Simulation summary

Within DFT (r2SCAN), AuP3 (Pmmn, no. 59) is found to have an average interband contribution to Im(ε) in the 800–2500 nm range of 16.